Computed values

| Compound | Symmetry | Case | Functional | E_vac − EF [eV] |
|---|---|---|---|---|
| SrZrP₂ | R3̄m | (101̄1) surface, outermost layer half a plane of Sr, subsurface P | DFT-r2SCAN | 2.98 |
| Y5Ir2In4 | Pbam | (110) surface, ending in half a plane of In over In | DFT-r2SCAN | 3.80 |
| SrLaO | C2/m | (201̄) surface, outermost layer O, subsurface SrLa | r²SCAN+rVV10 | 2.62 |
| Ni2AlO4 | Fd-3m | (111) surface, ending in Al over 4 O | DFT-r2SCAN | 5.82 |
| LaYCuSi₃ | Fmmm | (010) surface, outermost layer LaY, subsurface CuSi₃ | DFT-r2SCAN | 3.35 |
| FeNi₃ | C2/m | (201̄) surface, outermost layer Fe, subsurface Ni | DFT-r2SCAN | 4.09 |
| Cu₂CdSnSe₂S₂ | Fmm2 | (010) surface, outermost layer S, subsurface 2 Cu | DFT-r2SCAN | 5.62 |
| Ti5TaO12 | C2/m | (010) surface, ending in 3 O over Ti5TaO6 | DFT-r2SCAN | 4.89 |
| β′-NbRu | - | (100) surface, outermost layer Ru, subsurface Nb | DFT-r2SCAN | 4.07 |
| LaRu₃Si₂ | P6/mmm | (0001) surface, outermost layer 3 Ru, subsurface LaSi₂ | DFT-r2SCAN | 4.10 |
| Y₆PtSe₂S₃ | C2/m | (112̄) surface, outermost layer Y₆PtSe₂S₃, subsurface Y₆PtSe₂S₃ | DFT-r2SCAN | 2.72 |
| Mg₃Au₂Sn | P4/mmm | (100) surface, outermost layer Sn (out of Au₂Sn), subsurface 3 Mg | DFT-r2SCAN | 3.81 |
| LaNiRhSbP | P4/nmm | (001) surface, outermost layer Sb, subsurface 2 Ni | DFT-r2SCAN | 4.53 |
| MoAl4 | Cm | (001) surface, ending in 2 Al over 2 Al | DFT-r2SCAN | 4.23 |
| Bi₃SeS₃ | P2₁/m | (001) surface, outermost layer Bi, subsurface 2 S | r²SCAN+rVV10 | 4.33 |
| Y₄Pd₃Si | Pmm2 | (011) surface, outermost layer Y, subsurface Pd and Si | DFT-r2SCAN | 3.30 |
| Ti₂SnC MAX phase | - | (0001) surface, outermost layer Sn, subsurface Ti | DFT-r2SCAN | 5.04 |
| Y₁₁In₆Ge₄ | I4/mmm | (001) surface, outermost layer half a plane of Ge, subsurface 4 Y | DFT-r2SCAN | 3.78 |
| eta-Zr₄Pd₂O | - | (111) surface, outermost layer Zr₃O, subsurface Pd | DFT-r2SCAN | 2.93 |
| CaP₄ | P2₁/c | (102̄) surface, outermost layer P, subsurface P and Ca | DFT-r2SCAN | 4.05 |
| FeCuSb | P4/nmm | (101) surface, outermost layer Cu, subsurface Fe | DFT-r2SCAN | 4.11 |
| Au2HfAl | Fm-3m | (100) surface, ending in 2 Au over HfAl | DFT-r2SCAN | 4.88 |
| Sc3Rh5B2 | P4/mbm | (110) surface, ending in ScRh2 over B | DFT-r2SCAN | 4.27 |
| Ir3Si4 | Pnma | (100) surface, ending in Si over Si and 2 Ir | DFT-r2SCAN | 4.47 |
| Bi8Se7 | P-3m1 | (0001) surface, ending in Se over Bi, Se, Bi, Se, Bi, Bi, Se, Bi, Se, Bi, Se, Se, Bi, Se, Bi, Se, Bi, Bi, Se, Bi, Se, Bi, Se, Bi, Bi, Se, Bi, Se, Bi, Se and Se | r²SCAN+rVV10 | 5.00 |
| NbRh | P4/mmm | (101) surface, outermost layer NbRh, subsurface NbRh | DFT-r2SCAN | 4.53 |
| DyNiP | P6₃/mmc | (0001) surface, outermost layer half a plane of Dy, subsurface Ni | DFT-r2SCAN | 2.56 |
| Co₃S₄ | Fd3̄m | (111) surface, outermost layer half a plane of Co, subsurface S | DFT-r2SCAN | 5.62 |
| MgB₄ | Pnma | (100) surface, outermost layer MgB, subsurface 2 B | DFT-r2SCAN | 3.64 |
| Zr₆In₂N | Fm3̄m | (110) surface, outermost layer half a plane of Zr, subsurface Zr₂In₂N | DFT-r2SCAN | 3.52 |
| HoMgSn | I4/mmm | (110) surface, ending in half a plane of Mg over HoSn | DFT-r2SCAN | 3.90 |
| RuGa₃ | P4₂/mnm | (001) surface, outermost layer half a plane of Ga, subsurface Ga | DFT-r2SCAN | 4.41 |